{"formula": "monoclinic zirconium(IV) oxide", "case": "C_O-Ca_Zr pair, charge -1, spin 1/2, on the O site with 3 Zr at a mean 2.09 Å, about C1 symmetry, nucleus: Zr with 6 O at 2.05 to 2.31 Å and 1 C at 2.25 Å, 2.25 Å from the atom with the most spin", "xc": "PBEsol on HSE06 geometries", "remark": "the isotropic part is numerically unsure by about 3 MHz; the isotropic part lacks core polarization", "⁹¹Zr Fermi contact term A_iso [MHz]": 8.23}
{"formula": "HfZrO4 (hafnium zirconate)", "sg": "Pc, #7", "case": "Ga_Hf-W_Hf pair, polar orthorhombic phase, Hf and Zr in alternate (001) planes, charge 0, spin 1/2, about C1 symmetry, nucleus: Zr with 7 O at 2.06 to 2.27 Å, 3.39 Å from the atom with the most spin", "xc": "r²SCAN on HSE06 geometries", "remark": "hardly checked against measurements for such a metal; the isotropic part is numerically unsure by about 3 MHz; the isotropic part lacks core polarization; in a test radical the isotropic part was over 25% off the all-electron value", "⁹¹Zr Fermi contact term A_iso [MHz]": -7.59}